DFT results

At the HSE06 level, an O–Y defect pair ($\mathrm{O_{i}}$–$\mathrm{Y_{La}}$) in A-La$_{2}$O$_{3}$ shows a metastable transition level above valence band (+2/+1) of 1.58 eV, a metastable transition level below conduction band (+2/+1) of 3.72 eV, a metastable transition level above valence band (+1/0) of 0.61 eV, a metastable transition level below conduction band (+1/0) of 4.69 eV, a metastable transition level above valence band (0/-1) of 2.99 eV and a metastable transition level below conduction band (0/-1) of 2.32 eV.
At the r2SCAN level, the (101) facet of ThZn$_{4}$ (space group I4/mmm) (terminated by Zn over Zn and Th) shows a work function of 4.48 eV.